With r²SCAN+rVV10, we obtain for CdMgTeSe (space group R3m, rhombohedral) a second-order elastic constant C<sub>11</sub> of 69.9 GPa, a second-order elastic constant C<sub>12</sub> of 35.1 GPa, a second-order elastic constant C<sub>13</sub> of 29.9 GPa, a second-order elastic constant C<sub>33</sub> of 71.7 GPa, a second-order elastic constant C<sub>44</sub> of 12.4 GPa and a second-order elastic constant C<sub>14</sub> of -6.1 GPa.
Calculations on the copper manganese fluoride CuMnF<sub>6</sub> (space group R-3, rhombohedral) with r²SCAN+U yield a second-order elastic constant C<sub>11</sub> of 65.5 GPa, a second-order elastic constant C<sub>12</sub> of 5.6 GPa, a second-order elastic constant C<sub>13</sub> of 36.8 GPa, a second-order elastic constant C<sub>33</sub> of 115 GPa, a second-order elastic constant C<sub>44</sub> of 37.0 GPa and a second-order elastic constant C<sub>14</sub> of -10.8 GPa.
With r²SCAN+U, we obtain for La2ScTiO6 (space group P21/c) a second-order elastic constant C<sub>11</sub> of 292 GPa, a second-order elastic constant C<sub>12</sub> of 131 GPa, a second-order elastic constant C<sub>13</sub> of 129 GPa, a second-order elastic constant C<sub>22</sub> of 186 GPa, a second-order elastic constant C<sub>23</sub> of 153 GPa and a second-order elastic constant C<sub>33</sub> of 235 GPa.
With DFT (r2SCAN), we obtain for Na<sub>2</sub>Cu<sub>2</sub>P<sub>2</sub>O<sub>7</sub>F<sub>2</sub> (space group C2/c, monoclinic) a second-order elastic constant C<sub>44</sub> of 49.0 GPa, a second-order elastic constant C<sub>55</sub> of 27.3 GPa, a second-order elastic constant C<sub>66</sub> of 33.8 GPa, a second-order elastic constant C<sub>15</sub> of 20.1 GPa, a second-order elastic constant C<sub>25</sub> of -7.3 GPa and a second-order elastic constant C<sub>35</sub> of 6.3 GPa.
Calculations on HfCo4Rh (space group F-43m) with DFT (r2SCAN) yield a second-order elastic constant C<sub>11</sub> of 308 GPa, a second-order elastic constant C<sub>12</sub> of 157 GPa and a second-order elastic constant C<sub>44</sub> of 78.9 GPa.
With DFT (r2SCAN), we obtain for the calcium copper tungsten oxide CaCuW<sub>2</sub>O<sub>8</sub> (space group P-1, triclinic) a second-order elastic constant C<sub>45</sub> of -4.8 GPa, a second-order elastic constant C<sub>46</sub> of -11.9 GPa and a second-order elastic constant C<sub>56</sub> of -12.2 GPa.
With DFT (r2SCAN), we obtain for Ca3Zn4Si2 (space group C2/m) a second-order elastic constant C<sub>44</sub> of 52.0 GPa, a second-order elastic constant C<sub>55</sub> of 30.6 GPa, a second-order elastic constant C<sub>66</sub> of 50.8 GPa, a second-order elastic constant C<sub>15</sub> of -24.6 GPa, a second-order elastic constant C<sub>25</sub> of 2.8 GPa and a second-order elastic constant C<sub>35</sub> of -19.2 GPa.
Calculations on the titanium niobium sulfide Ti<sub>2</sub>NbS<sub>6</sub> (space group C2/m, monoclinic) with r²SCAN+rVV10 yield a second-order elastic constant C<sub>11</sub> of 47.7 GPa, a second-order elastic constant C<sub>12</sub> of 20.8 GPa, a second-order elastic constant C<sub>13</sub> of 49.3 GPa, a second-order elastic constant C<sub>22</sub> of 160 GPa, a second-order elastic constant C<sub>23</sub> of 22.5 GPa and a second-order elastic constant C<sub>33</sub> of 74.2 GPa.